Q: What does HSE06-D3(BJ)//r2SCAN+rVV10 give for the reaction O-H* + MoCl5 → O-MoCl4* + HCl at a full inhibitor layer of trimethoxy(propyl)silane (bound by Si(nPr)(OMe)3 + H* → SiC5H13O2* + CH4O; 2.5 per nm²) on amorphous HfO₂ with 6.7 OH/nm² (1.19 nm² supercell) (remark: not checked against measurements; from a constrained structure, not a true saddle; one patch of a glass that a learned potential made; the true top may be higher)?
A: The transition-state energy (relative to the separated reactants) is 1.03 eV and the shift of the transition-state energy by the inhibitor (inhibited less uninhibited surface, each at its best site) is 3.39 eV.

Q: What does HSE06-D3(BJ)//r2SCAN+rVV10 give for the reaction O-H* + Ni(dmap)2 → O-Ni(dmap)* + Hdmap (Ni(dmap)2 = bis(1-dimethylamino-2-propoxo)nickel) at a full inhibitor layer of (dimethylamino)trimethylsilane (bound by SiMe3(NMe2) + H* → SiC3H9* + C2H7N; 0.7 per nm²) on methylated amorphous SiO2 (a model of SiOCH), with 2.8 Si-CH3 and 1.4 OH per nm² (1.45 nm² cell) (remark: not checked against measurements; an unconfirmed saddle; one patch of a glass that a learned potential made; the slab may have a lower form)?
A: The transition-state energy (relative to the separated reactants) is -0.44 eV, the activation barrier (from the adsorbed state) is 0.54 eV and the shift of the transition-state energy by the inhibitor (inhibited less uninhibited surface, each at its best site) is 0.76 eV.

Q: What does rev-vdW-DF2//r2SCAN+rVV10 give for the reaction Mo(PhEt)2 → MoC8H10* + C8H10* (Mo(PhEt)2 = bis(ethylbenzene)molybdenum) on bare Cu(111) (1.48 nm² cell) (remark: r2SCAN+rVV10 missed its lab check on barriers; a structure isn't fully relaxed; the path was followed in a higher electronic state; the saddle may be that of another motion)?
A: The transition-state energy (relative to the separated reactants) is 0.23 eV.

Q: What does rev-vdW-DF2//r2SCAN+rVV10 give for the reaction O-[C5H10F3Si]* + MoCl5 → O-MoCl4* + [C5H10F3Si]Cl at a full inhibitor layer of (dimethylamino)dimethyl(3,3,3-trifluoropropyl)silane (bound by SiMe2(C2H4CF3)(NMe2) + H* → SiC5H10F3* + C2H7N; 1.8 per nm²) on amorphous Al₂O₃ with 7.2 OH/nm² (1.11 nm² supercell) (remark: not checked against measurements; a higher saddle may lie on the way; an unconfirmed saddle; one patch of a glass that a learned potential made; other bonds change too; the slab has a lower form)?
A: The transition-state energy (relative to the separated reactants) is 0.51 eV and the activation barrier (from the adsorbed state) is 1.05 eV.